Compound, Symmetry, Case, Method, Remark, Surface energy [J/m²]
AgAl3, C2/m, "(001) surface, 5.0 Å film", vdW-DF-cx, doubtful: it includes the strain energy of another functional's geometry, 1.02